According to DFT-PBEsol, HfZrTiN3 (space group I4mm, no. 107) has an atomic volume of 11.0 Å³/atom. According to DFT-r2SCAN, alpha-Zr2N2S (-1.5% biaxial strain parallel to (0001)) has a calculated Eg^dir of 2.076 eV. According to r2SCAN+D3(BJ)-ATM, TaSiC2 (space group P3m1, no. 156) has a density of electronic states g(E) within roughly 0.2 eV on either side of the Fermi level of 0.248 states/eV per atom. According to DFT-PBEsol, ZrSb (space group Fm-3m) (remark: without LO-TO splitting) has a highest optical phonon frequency at Γ of 206 cm^-1.